formula & case & functional & remark & result \\
\hline
non-crystalline In–Ga–Zn oxide with [In]:[Ga]:[Zn] = 1:1:4 & Zn atom (bonded to 4 O; 3.16 Å from the defect) at interstitial H (charge +1; as a hydroxyl; nearest metals Zn at 2.4 Å, Zn at 2.4 Å, Zn at 2.5 Å, Zn at 2.7 Å and In at 2.7 Å) & DFT-r2SCAN & such values missed their lab check; a learned potential made the glass & C_Q(⁶⁷Zn) -25.3 MHz; EFG tensor asymmetry 0.70 \\
non-crystalline In–Ga–Zn oxide with [In]:[Ga]:[Zn] = 1:3:2 & Zn atom (bonded to 5 O; 3.77 Å from the defect) at an O vacancy (charge +2; the missing O was bonded to 2 In, 1 Ga and 1 Zn; nearest metals Zn at 2.2 Å, In at 2.3 Å, In at 2.3 Å, Ga at 2.9 Å and Ga at 3.2 Å) & LAK on r²SCAN geometries & such values missed their lab check; a learned potential made the glass & C_Q(⁶⁷Zn) 25.8 MHz \\
amorphous ternary oxide containing gallium and zinc in a mole ratio of 1 to 5 & Zn atom (bonded to 4 O; 2.90 Å from the defect) at interstitial H (charge +1; as a hydroxyl; nearest metals Zn at 2.4 Å, Zn at 2.4 Å, Zn at 2.5 Å, Zn at 2.6 Å and Zn at 2.8 Å) & HSE06 on r²SCAN geometries & such values missed their lab check; a learned potential made the glass; includes a lasting rearrangement of the glass & C_Q(⁶⁷Zn) 16.8 MHz \\
amorphous ternary oxide containing indium and zinc in a mole ratio of 1 to 1 & Zn atom (bonded to 3 O and 1 H; to 4 O without the defect; 1.71 Å from the defect) at interstitial H (charge -1; as H on metal; nearest metals Zn at 1.7 Å, Zn at 1.7 Å, Zn at 2.1 Å, In at 3.4 Å and Zn at 3.5 Å) & DFT-r2SCAN & such values missed their lab check; a learned potential made the glass; usually not the lowest form at this charge; includes a lasting rearrangement of the glass & C_Q(⁶⁷Zn) -24.4 MHz; EFG tensor asymmetry 0.72 \\
non-crystalline In–Ga–Zn oxide with [In]:[Ga]:[Zn] = 5:1:6 & Zn atom (bonded to 4 O; 3.34 Å from the defect) at an O vacancy (charge +2; the missing O was bonded to 3 In; nearest metals In at 2.1 Å, In at 2.3 Å, In at 2.4 Å, In at 3.0 Å and In at 3.2 Å) & DFT-r2SCAN & such values missed their lab check; a learned potential made the glass & C_Q(⁶⁷Zn) -27.2 MHz; EFG tensor asymmetry 0.58 \\
amorphous Ga-Zn oxide (Ga:Zn = 1:2) & Zn atom (with a share of the trapped electrons; neighbours O at 1.96, 2.01 and 2.16 Å; nearest metal Ga at 2.61 Å; 1.9 Å from the defect) at an O vacancy holding one H (charge -1; as H on metal; the missing O was bonded to 1 Ga and 3 Zn; nearest metals Ga at 1.7 Å, Zn at 1.9 Å, Zn at 2.1 Å, Zn at 2.3 Å and Ga at 3.5 Å) & HSE06 on r²SCAN geometries & such values missed their lab check; a learned potential made the glass; metals trap two of the electrons, and in HSE06 such forms are almost never as stable as charge +1 & C_Q(⁶⁷Zn) 19.3 MHz; EFG tensor asymmetry 0.51 \\
amorphous ternary oxide containing indium and zinc in a mole ratio of 1 to 2 & Zn atom (bonded to 4 O; 3.83 Å from the defect) at interstitial H (charge -1; as a hydroxyl; nearest metals Zn at 2.4 Å, Zn at 2.5 Å, Zn at 2.5 Å, Zn at 2.5 Å and In at 3.1 Å) & HSE06 on r²SCAN geometries & such values missed their lab check; a learned potential made the glass; it may ionize in a larger cell; metals trap two of the electrons, and in HSE06 such forms are almost never as stable as charge +1; includes a lasting rearrangement of the glass; the sign means little, as η is near 1 & C_Q(⁶⁷Zn) 42.3 MHz \\
amorphous In-Zn oxide (In:Zn = 1:3) & Zn atom (bonded to 4 O at 1.92 to 2.06 Å), defect-free, quenched sample 7 & LAK on r²SCAN geometries & such values missed their lab check; a learned potential made the glass & C_Q(⁶⁷Zn) -19.3 MHz \\
amorphous Ga-Zn oxide (Ga:Zn = 1:1) & Zn atom (bonded to 4 O; 3.95 Å from the defect) at interstitial H (charge -1; as H on metal; nearest metals Zn at 1.6 Å, Zn at 1.8 Å, Ga at 3.1 Å, Ga at 3.1 Å and Zn at 3.3 Å) & DFT-r2SCAN & such values missed their lab check; a learned potential made the glass; usually not the lowest form at this charge & C_Q(⁶⁷Zn) 25.9 MHz; EFG tensor asymmetry 0.45 \\
amorphous InGaZnO4 (cooled at 3 K/ps) & Zn atom (bonded to 4 O at 1.92 to 2.05 Å), defect-free, quenched sample 6 & LAK on r²SCAN geometries & such values missed their lab check; a learned potential made the glass & C_Q(⁶⁷Zn) 36.7 MHz \\
non-crystalline In–Ga–Zn oxide with [In]:[Ga]:[Zn] = 5:1:3 & Zn atom (bonded to 4 O; 3.11 Å from the defect) at interstitial H (charge -1; as a hydroxyl; nearest metals Zn at 2.4 Å, Zn at 2.5 Å, In at 2.7 Å, In at 3.0 Å and Zn at 3.1 Å) & HSE06 on r²SCAN geometries & such values missed their lab check; a learned potential made the glass; it may ionize in a larger cell; metals trap two of the electrons, and in HSE06 such forms are almost never as stable as charge +1 & C_Q(⁶⁷Zn) 15.3 MHz \\
amorphous In-Zn oxide (In:Zn = 1:5) & Zn atom (bonded to 4 O; 3.00 Å from the defect) at interstitial H (charge -1; as H on metal; nearest metals Zn at 1.6 Å, Zn at 1.9 Å, Zn at 2.1 Å, Zn at 3.0 Å and Zn at 3.1 Å) & DFT-r2SCAN & such values missed their lab check; a learned potential made the glass; usually not the lowest form at this charge; the sign means little, as η is near 1 & C_Q(⁶⁷Zn) -11.3 MHz; EFG tensor asymmetry 0.96 \\
non-crystalline In–Ga–Zn oxide with [In]:[Ga]:[Zn] = 1:1:2 & Zn atom (bonded to 4 O and 1 H; to 3 O without the defect; 1.78 Å from the defect) at an O vacancy with one H 2.1 Å away (charge -1; as H on metal; the missing O was bonded to 2 Ga and 1 Zn; the metals nearest to the vacant site are Ga at 1.4 Å, Ga at 1.4 Å, Zn at 2.1 Å, In at 3.1 Å and Zn at 3.1 Å) & HSE06 on r²SCAN geometries & such values missed their lab check; a learned potential made the glass; metals trap two of the electrons, and in HSE06 such forms are almost never as stable as charge +1; the sign means little, as η is near 1 & C_Q(⁶⁷Zn) -23.8 MHz \\
amorphous ternary oxide containing gallium and zinc in a mole ratio of 2 to 1 & Zn atom (bonded to 4 O at 1.88 to 2.01 Å), no defects, quench #7 & r²SCAN with semicore states & such values missed their lab check; a learned potential made the glass & C_Q(⁶⁷Zn) -28.9 MHz \\
amorphous In-Ga-Zn oxide (In:Ga:Zn = 2:1:3) & Zn atom (bonded to 4 O; 3.92 Å from the defect) at interstitial H (charge -1; as H on metal; nearest metals In at 1.9 Å, In at 2.0 Å, In at 3.0 Å, Zn at 3.5 Å and Zn at 3.6 Å) & HSE06 on r²SCAN geometries & such values missed their lab check; a learned potential made the glass; usually not the lowest form at this charge; includes a lasting rearrangement of the glass & C_Q(⁶⁷Zn) 20.8 MHz \\
non-crystalline In–Ga–Zn oxide with [In]:[Ga]:[Zn] = 1:3:6 & Zn atom (bonded to 4 O at 1.91 to 2.50 Å), no defects, quench #6 & LAK on r²SCAN geometries & such values missed their lab check; a learned potential made the glass & C_Q(⁶⁷Zn) 36.9 MHz \\
non-crystalline In–Ga–Zn oxide with [In]:[Ga]:[Zn] = 2:3:1 & Zn atom (bonded to 4 O; 3.79 Å from the defect) at an O vacancy with one H 4.2 Å away (charge -1; as H on metal; the missing O was bonded to 2 In and 2 Ga; the metals nearest to the vacant site are In at 1.6 Å, Zn at 1.8 Å, Ga at 1.9 Å, Ga at 3.1 Å and Ga at 3.6 Å) & LAK on r²SCAN geometries & such values missed their lab check; a learned potential made the glass; it may ionize in a larger cell; metals trap two of the electrons, and in HSE06 such forms are almost never as stable as charge +1; the sign means little, as η is near 1 & C_Q(⁶⁷Zn) -13.5 MHz \\
amorphous In-Zn oxide (In:Zn = 5:1) & Zn atom (bonded to 4 O; 2.37 Å from the defect) at interstitial H (charge -1; as a hydroxyl; nearest metals Zn at 2.4 Å, In at 2.6 Å, In at 2.9 Å, In at 3.0 Å and In at 3.0 Å) & LAK on r²SCAN geometries & such values missed their lab check; a learned potential made the glass; the structure isn't a minimum in HSE06; it may ionize in a larger cell; metals trap two of the electrons, and in HSE06 such forms are almost never as stable as charge +1; includes a lasting rearrangement of the glass & C_Q(⁶⁷Zn) 15.9 MHz \\
amorphous In-Ga-Zn oxide (In:Ga:Zn = 1:4:1) & Zn atom (bonded to 4 O; 2.60 Å from the defect) at an O vacancy holding two H (charge +2; as one H on metal and a hydroxyl; the missing O was bonded to 1 In, 1 Ga and 2 Zn; nearest metals Zn at 1.9 Å, Zn at 2.0 Å, Ga at 2.2 Å, In at 2.4 Å and Ga at 3.5 Å) & HSE06 on r²SCAN geometries & such values missed their lab check; a learned potential made the glass; the structure isn't a minimum in HSE06 & C_Q(⁶⁷Zn) 38.0 MHz \\
amorphous In-Ga-Zn oxide (In:Ga:Zn = 3:1:2) & Zn atom (bonded to 6 O; to 5 O without the defect; 3.75 Å from the defect) at interstitial H (charge -1; as a hydroxyl; nearest metals Ga at 2.3 Å, In at 2.6 Å, In at 2.8 Å, In at 2.8 Å and Ga at 3.0 Å) & DFT-r2SCAN & such values missed their lab check; a learned potential made the glass; it may ionize in a larger cell; metals trap two of the electrons, and in HSE06 such forms are almost never as stable as charge +1 & C_Q(⁶⁷Zn) -24.7 MHz; EFG tensor asymmetry 0.65 \\